ordered In0.5Ga0.25Al0.25As [P3m1] by DFT (PBEsol) → volume 25 Å³/atom
Cs2LiTe3 [Cmcm] by DFT (PBE) (remark: doubtful: it includes the strain energy of another functional's geometry) → energy of formation -0.8 eV/atom
WNb2Cr3N6 [Cmmm], constrained to the Ti3Nb2WN6 lattice by DFT (PBE) → net moment 0.6 μB/atom
IrScSi3 [I4mm], constrained to the LaIrSi3 lattice by LAK → density of states within about 0.2 eV of the Fermi level 0.271 states/eV per atom
TiTaGeSi3 [C2] by DFT (PBE) → volume 15 Å³/atom
ordered Zn2Sn0.5Si0.5O4 [C2/m] by DFT (PBEsol) → density 5.927 g/cm³, mean distance to the nearest neighbour 1.902 Å, lattice constant a 10.38 Å, lattice constant b 5.868 Å, lattice constant c 5.994 Å, β of the conventional cell 124.6 °
ZnCoTe2 [R-3m] by MACE-MPA-0 (machine-learned potential) → elastic constant C44 23.32 GPa, Poisson's ratio (Hill average) 0.322, longitudinal speed of sound in a polycrystal 3.548 km/s, transverse speed of sound in a polycrystal 1.819 km/s, elastic Debye temperature 219.3 K
ReMoS2Se2 [P-6m2], (0001) plane strained biaxially by +1.6%, remaining dimensions unchanged by PBE+D3(BJ) → density of states within about 0.2 eV of the Fermi level 0.467 states/eV per atom, energy relative to the unstrained cell 5.390 meV/atom, mean in-plane stress, positive in tension 2.880 GPa
PbSe [Pm-3m] by rVV10 (remark: doubtful) → density of states within about 0.2 eV of the Fermi level 0.404 states/eV per atom
AlCuTi2 [P3m1] by DFT (PBE) → calculated band gap 0.0 eV
1T-HfS2 [P-3m1], (0001) biaxial strain, ε = +1% by PBE+D3(BJ) → lowest optical phonon at the zone centre (negative if imaginary) 154.5 cm⁻¹
merenskyite (PdTe2), (0001) plane strained biaxially by +2%, remaining dimensions unchanged by DFT (PBE) (remark: without LO-TO splitting) → top optical phonon 165 cm-1
FeGd2C4 [Ibam] by PBE+U → largest spin moment on one atom 6.870 μB
Mn2AgLi3O6 [C2/m] by PBE+U → lattice constant a 5.080 Å, lattice constant b 9.018 Å, lattice constant c 5.446 Å, β of the conventional cell 109.8 °
Ti2CaGeO6 [Fm-3m] by DFT (PBEsol) (remark: without LO-TO splitting) → top optical phonon 884 cm-1
B2 KCl [Pm-3m] by DFT (PBE) → energy relative to the rocksalt structure 77.86 meV/atom